Calculations on Ba-I (+2.4% [111] uniaxial strain) with GGA-PBEsol yield a resistivity from phonons at 300 K (in the basal plane) of 31.42 μΩ cm, a resistivity from phonons at 300 K (along c) of 29.93 μΩ cm, an electron-phonon coupling constant λ of 0.266 and an electrons' mean free path at 300 K of 9.692 nm. When unstrained Ba (Im-3m) is measured, the resistivity is 36 μΩ cm (293 K).